Calculated properties

r2SCAN + spin-orbit coupling predicts that holes in calcium carbonate-IIIb (P-1) has a thermopower S with 1e+18 carriers/cm³ at 300 K of 690 uV/K, a thermopower S with 1e+19 carriers/cm³ at 300 K of 492 uV/K, a thermopower S with 1e+20 carriers/cm³ at 300 K of 296 uV/K and a thermopower S with 1e+21 carriers/cm³ at 300 K of 117 uV/K.
HSE06 + spin-orbit coupling predicts that holes in RbPt2Se3 (R-3m) has a thermopower S with 1e+18 carriers/cm³ at 300 K of 599 uV/K, a thermopower S with 1e+19 carriers/cm³ at 300 K of 402 uV/K, a thermopower S with 1e+20 carriers/cm³ at 300 K of 213 uV/K and a thermopower S with 1e+21 carriers/cm³ at 300 K of 72 uV/K.
HSE06 + spin-orbit coupling gives holes in Ga2Ca3As4 (Pnnm) a thermopower S with 1e+18 carriers/cm³ at 300 K of 330 uV/K, a thermopower S with 1e+19 carriers/cm³ at 300 K of 157 uV/K, a thermopower S with 1e+20 carriers/cm³ at 300 K of 64 uV/K and a thermopower S with 1e+21 carriers/cm³ at 300 K of 31 uV/K.
HSE06 + spin-orbit coupling predicts that holes in AgZrF5 (Immm) has a thermopower S with 1e+18 carriers/cm³ at 300 K of 749 uV/K, a thermopower S with 1e+19 carriers/cm³ at 300 K of 550 uV/K, a thermopower S with 1e+20 carriers/cm³ at 300 K of 353 uV/K and a thermopower S with 1e+21 carriers/cm³ at 300 K of 164 uV/K.
r2SCAN + spin-orbit coupling predicts that electrons in Sr2CaBi2 (P-3m1) (remark: The undoped crystal's own electrons and holes change the coefficient by 10 μV/K or more up to 10¹⁸ per cm³ at 600 K and up to 10¹⁹ at 900 K, and the second set's often at heavier doping and lower temperature too. Those values hang on the gap, and on giving electrons and holes the same relaxation time. r2SCAN usually makes a gap too narrow. HSE06 gives these bands a gap of 0.32 eV) has a thermopower S with 1e+18 carriers/cm³ at 300 K of -234 uV/K, a thermopower S with 1e+19 carriers/cm³ at 300 K of -120 uV/K and a thermopower S with 1e+20 carriers/cm³ at 300 K of -78 uV/K.
r2SCAN + spin-orbit coupling gives holes in Ti3Y4O12 (P-1) a thermopower S with 1e+18 carriers/cm³ at 300 K of 671 uV/K, a thermopower S with 1e+19 carriers/cm³ at 300 K of 472 uV/K, a thermopower S with 1e+20 carriers/cm³ at 300 K of 274 uV/K and a thermopower S with 1e+21 carriers/cm³ at 300 K of 87 uV/K.
HSE06 + spin-orbit coupling predicts that holes in Zn2CdMgTe4 (I-42m) has a thermopower S with 1e+18 carriers/cm³ at 300 K of 464 uV/K, a thermopower S with 1e+19 carriers/cm³ at 300 K of 277 uV/K, a thermopower S with 1e+20 carriers/cm³ at 300 K of 118 uV/K and a thermopower S with 1e+21 carriers/cm³ at 300 K of 34 uV/K.
HSE06 + spin-orbit coupling predicts that holes in Sn3BaTe4 (Cmmm) has a thermopower S with 1e+18 carriers/cm³ at 300 K of 234 uV/K, a thermopower S with 1e+19 carriers/cm³ at 300 K of 105 uV/K, a thermopower S with 1e+20 carriers/cm³ at 300 K of 102 uV/K and a thermopower S with 1e+21 carriers/cm³ at 300 K of 50 uV/K.
r2SCAN + spin-orbit coupling predicts that free carriers (electrons) in Al2Sm2SrO7 (I4/mmm) has a thermopower S with 1e+18 carriers/cm³ at 300 K of -427 uV/K, a thermopower S with 1e+19 carriers/cm³ at 300 K of -234 uV/K, a thermopower S with 1e+20 carriers/cm³ at 300 K of -81 uV/K and a thermopower S with 1e+21 carriers/cm³ at 300 K of -19 uV/K.
HSE06 + spin-orbit coupling gives electrons in Sc3O3(PO4) (R3m) a thermopower S with 1e+18 carriers/cm³ at 300 K of -755 uV/K, a thermopower S with 1e+19 carriers/cm³ at 300 K of -557 uV/K, a thermopower S with 1e+20 carriers/cm³ at 300 K of -358 uV/K and a thermopower S with 1e+21 carriers/cm³ at 300 K of -157 uV/K.
r2SCAN + spin-orbit coupling gives electrons in perovskite CaZrS3 (Pnma) a thermopower S with 1e+18 carriers/cm³ at 300 K of -581 uV/K, a thermopower S with 1e+19 carriers/cm³ at 300 K of -388 uV/K, a thermopower S with 1e+20 carriers/cm³ at 300 K of -215 uV/K and a thermopower S with 1e+21 carriers/cm³ at 300 K of -62 uV/K.
HSE06 + spin-orbit coupling gives holes in Ti7Sn3O20 (Cmmm) a thermopower S with 1e+18 carriers/cm³ at 300 K of 556 uV/K, a thermopower S with 1e+19 carriers/cm³ at 300 K of 358 uV/K, a thermopower S with 1e+20 carriers/cm³ at 300 K of 172 uV/K and a thermopower S with 1e+21 carriers/cm³ at 300 K of 57 uV/K.
HSE06 + spin-orbit coupling predicts that free carriers (electrons) in cubic double perovskite MgSr2TeO6 (Fm-3m) has a thermopower S with 1e+18 carriers/cm³ at 300 K of -370 uV/K, a thermopower S with 1e+19 carriers/cm³ at 300 K of -183 uV/K and a thermopower S with 1e+20 carriers/cm³ at 300 K of -54 uV/K.
r2SCAN + spin-orbit coupling gives holes in LaYO3 (Ibca) (remark: The holes are so heavy that they may hop rather than move in bands, which the calculation assumes) a thermopower S with 1e+18 carriers/cm³ at 300 K of 722 uV/K, a thermopower S with 1e+19 carriers/cm³ at 300 K of 524 uV/K, a thermopower S with 1e+20 carriers/cm³ at 300 K of 327 uV/K and a thermopower S with 1e+21 carriers/cm³ at 300 K of 139 uV/K.
r2SCAN + spin-orbit coupling gives holes in SrMo2O12As2 (P2_1/c) (remark: The holes are so heavy that they may hop rather than move in bands, which the calculation assumes) a thermopower S with 1e+18 carriers/cm³ at 300 K of 762 uV/K, a thermopower S with 1e+19 carriers/cm³ at 300 K of 564 uV/K, a thermopower S with 1e+20 carriers/cm³ at 300 K of 365 uV/K and a thermopower S with 1e+21 carriers/cm³ at 300 K of 163 uV/K.
r2SCAN + spin-orbit coupling predicts that free carriers (electrons) in BaLiBS3 (P2_1/c) has a thermopower S with 1e+18 carriers/cm³ at 300 K of -465 uV/K, a thermopower S with 1e+19 carriers/cm³ at 300 K of -271 uV/K, a thermopower S with 1e+20 carriers/cm³ at 300 K of -104 uV/K and a thermopower S with 1e+21 carriers/cm³ at 300 K of -31 uV/K.